DFT results

Within B2GP-PLYP-D3(BJ)//ωB97X-D3(BJ), the gas-phase ion-pair formation e⁻ + FeF2(CO)3 → FeF2(CO)2⁻ + CO⁺ + e⁻ (remark: not checked against measurements; a ground state's spin is unsure) is found to have a thermochemical threshold energy at 0 K of 12.67 eV.
the dissociative attachment of a free electron to TiF2Cl2 (gas phase, products TiF2Cl⁻ and Cl) was studied in CCSD(T)//ωB97X-D3(BJ) (remark: not checked against measurements; some of this molecule's thresholds have a large triples correction; a ground state's spin is unsure), where its thermochemical threshold energy at 0 K equals 2.66 eV.
the gas-phase dissociative ionization e⁻ + 1-C4F8 → CF3CFCFCF2⁺ + F + 2 e⁻ (parent molecule: octafluoro-1-butene) was studied in B2GP-PLYP-D3(BJ)//ωB97X-D3(BJ) (remark: this method's mean absolute error is over its lab check's limit), where its thermochemical threshold energy at 0 K equals 12.82 eV.
Within r²SCAN-D4//ωB97X-D3(BJ), the gas-phase dissociative ionization e⁻ + TiCl3(OSiMe3) → TiCl2(OSiMe3) + Cl⁺ + 2 e⁻ (remark: not checked against measurements) is found to have a thermochemical threshold energy at 0 K of 17.32 eV.
the process e⁻ + RuF(CO)2 → RuF(CO)⁻ + CO (DEA, gas phase) was studied in CCSD(T)//ωB97X-D3(BJ) (remark: not checked against measurements), where its thermochemical threshold energy at 0 K equals -0.13 eV.
Within r²SCAN-D4//ωB97X-D3(BJ), the appearance of H⁺ from gaseous ZnHBr under electron impact (co-products: ZnBr + 2 e⁻) (remark: not checked against measurements) is found to have a thermochemical threshold energy at 0 K of 16.88 eV.
Within ωB97M-V//ωB97X-D3(BJ), the gas-phase dissociative ionization e⁻ + Ru(C4H6) → Ru⁺ + 1,3-C4H6 + 2 e⁻ (ligand: butadiene) (remark: not checked against measurements; unsure, as CCSD(T) disagrees; an atom's spin-orbit lowering may be too small) is found to have a thermochemical threshold energy at 0 K of 9.19 eV.
Within r²SCAN-D4//ωB97X-D3(BJ), the gas-phase dissociative ionization e⁻ + HfF4(NMe3) → HfF4⁺ + NMe3 + 2 e⁻ (remark: not checked against measurements) is found to have a thermochemical threshold energy at 0 K of 14.92 eV.
Within B2GP-PLYP-D3(BJ)//ωB97X-D3(BJ), the gas-phase dissociative electron attachment e⁻ + PhNMe2 → C8H10N (SMILES [CH2]N(C)c1ccccc1) + H⁻ (parent molecule: N,N-dimethylaniline) (remark: not checked against measurements) is found to have a thermochemical threshold energy at 0 K of 3.25 eV.
Within ωB97M-V//ωB97X-D3(BJ), the gas-phase dissociative ionization e⁻ + Cu(acac)(PF3) → Cu(acac)⁺ + PF3 + 2 e⁻ (acac: acetylacetonato) (remark: not checked against measurements; the double hybrid and the other functionals disagree) is found to have a thermochemical threshold energy at 0 K of 9.06 eV.
the gas-phase dissociative electron attachment e⁻ + GaH2(AsH3) → GaH2⁻ + AsH3 was studied in B2GP-PLYP-D3(BJ)//ωB97X-D3(BJ) (remark: not checked against measurements), where its thermochemical threshold energy at 0 K equals -0.68 eV.
Within ωB97M-V//ωB97X-D3(BJ), the gas-phase dissociative ionization e⁻ + AlMe(vinyl) → Al(vinyl)⁺ + CH3 + 2 e⁻ (remark: not checked against measurements) is found to have a thermochemical threshold energy at 0 K of 9.55 eV.
Within PBE0-D3(BJ)//ωB97X-D3(BJ), the gas-phase dissociative ionization e⁻ + SeH(OEt) → SeH + OEt⁺ (rearranged) + 2 e⁻ (remark: not checked against measurements) is found to have a thermochemical threshold energy at 0 K of 8.42 eV.
Within CCSD(T)//ωB97X-D3(BJ), the gas-phase ion-pair formation e⁻ + SiMe(OMe)3 → Si(OMe)3⁺ + CH3⁻ + e⁻ (remark: not checked against measurements) is found to have a thermochemical threshold energy at 0 K of 10.13 eV.
dissociative ionization of gaseous BCl2(NH3) to BCl2⁺ + NH3 + 2e⁻ by electron impact was studied in CCSD(T)//ωB97X-D3(BJ) (remark: not checked against measurements), where its thermochemical threshold energy at 0 K equals 8.41 eV.
Within r²SCAN-D4//ωB97X-D3(BJ), the gas-phase dissociative ionization e⁻ + RuOF → RuF + O⁺ + 2 e⁻ (remark: not checked against measurements; a ground state's spin is unsure) is found to have a thermochemical threshold energy at 0 K of 19.05 eV.